First-principles data

With harmonic transition-state theory on RPBE//rev-vdW-DF2, we obtain for the reaction H<sub>2</sub>* + F* → HF* + H* on Rh(111) precovered with 11.9 F per nm² (1.01 nm² of surface per periodic cell) a log10 of the forward rate constant in s⁻¹ (200 °C, per site at unit coverages) of 11.4, a log10 of the forward rate constant in s⁻¹ (300 °C, per site at unit coverages) of 11.6 and a log10 of the forward rate constant in s⁻¹ (400 °C, per site at unit coverages) of 11.7.

Calculations on the reaction MoH2Cp2* → MoHCp2* + H* on Mo(110) precovered with 4.6 H per nm² (1.75 nm² of surface per periodic cell) with harmonic transition-state theory on optB88-vdW//rev-vdW-DF2 (remark: the same calculation in rev-vdW-DF2 missed its lab check on clean surfaces' barriers; an adsorbate's ring lies on the surface, and has nearly left its metal; may be too fast, as any rise to the separated fragments isn't counted) yield a log10 of the forward rate constant in s⁻¹ (200 °C) of 12.2, a log10 of the forward rate constant in s⁻¹ (300 °C) of 12.4 and a log10 of the forward rate constant in s⁻¹ (400 °C) of 12.5.